Simulation summary

Ga7InSe8 [P1], neutral gallium vacancy (VGa) (site 4 of 7), 32-atom cell, from the pure elements / PBE+D4 (remark: doubtful: it includes the strain energy of another functional's geometry) / formation energy 2.3 eV
chalcopyrite MgSiAs2 [I-42d], (110) surface plane, 6.3 Å film / DFT (PBEsol) / mean distance to the nearest neighbour 2.388 Å / distance between the film's outermost nuclei 4.992 Å / shortest distance between two atoms 2.242 Å
BiSbSeTe2 [Pm], sheet, 2 layers / PBE+D3(BJ) / calculated band gap 0.4 eV
CdMg2O3 [Immm], (010) surface plane, 6.7 Å film / PBE0@PBE / electron affinity 2.7 eV
Ta3LaO9 [C2/m], substitutional chlorine impurity at the oxygen site (ClO) (site 2 of 7), 1 in 18 / DFT (r2SCAN) / calculated widest gap near the Fermi level 3.005 eV / calculated gap between filled and empty levels 0.000 eV [experiment: undoped Ta3LaO9 (perovskite): band gap 3.87 eV]
Al3CuNi2 [Cmmm], neutral copper on the nickel site (CuNi), 24-atom cell / DFT (PBE) / density of states within about 0.4 eV of the Fermi level 0.269 states/eV per atom
1H-CaAlSi [P-6m2], (11-20) surface, 16.8 Å film / DFT (PBEsol) / density of states within about 0.2 eV of the Fermi level 0.389 states/eV per atom
Ga2NP [P3m1], neutral gallium on the phosphorus site (GaP) (site 3 of 3), 36-atom cell, from the pure elements / SevenNet-l3i5 (machine-learned potential) / formation energy 1.6 eV
zinc blende SnGe, neutral tin vacancy (VSn), 32-atom cell, Sn-rich / DFT (PBE) / formation energy 2.5 eV
Cd4Te3S [Pm-3m] / DFT (r2SCAN) (remark: doubtful: the cell and its end members may not have kept one structure) / energy of mixing from CdTe and CdS in the Fm-3m structure 67.55 meV/atom
Al2BP3 [Pm] / RPBE / calculated band gap 1.0 eV
GeSb2Te4 [R3m], two-dimensional crystal, 1 layer / DFT (LDA) / calculated band gap 0.4 eV